First-principles data

According to band alignment (HSE06, as a correction to r²SCAN), a (001)-oriented Pb2P2O7 surface [P-1] has a barrier for electrons from GaN by HSE06 of 1.24 eV, a barrier for holes from GaN by HSE06 of 0.46 eV and a limiting barrier from GaN by HSE06 at the most stable face of 0.46 eV.
At the r2SCAN level, a (001)-oriented Sm4RhCu3 surface [Pmm2] shows an adsorption energy of whole CO2 in r2SCAN of -3.06 eV.
At the r2SCAN level, IrTaO4 [I41md] shows a volume of 11.3 Å³ per atom.
At the r²SCANh level, HfCu6Si2 [P4/mmm] shows a density of 8.79 g/cm³ and an energy above competing phases of 55 meV/atom.